{"formula": "InCp adsorbed on hydroxylated wurtzite ZnO(0001), with 5.6 bridging OH per nm²", "case": "coverage 0.92 × 10¹⁴ cm⁻², molecular state", "xc": "r²SCAN+rVV10", "remark": "partly dissociated, with a bond stretched by over 18%; the slab has an unscreened polarization field; a bond of the surface opens", "shortest adsorbate–surface In–Zn distance [Å]": 2.55, "shortest adsorbate–surface In–O distance [Å]": 2.22, "largest change in In-C bond length on adsorption [Å]": 0.602, "largest Δd(C-C) on adsorption [Å]": 0.022}